formula & symmetry & case & method & calculated VBM–CBM gap [eV] \\
\hline
tetragonal V$_{7}$Si & I4/mmm, tetragonal & (100) surface, t$_{film}$ = 8.4 Å & HSE06 & 0.0 \\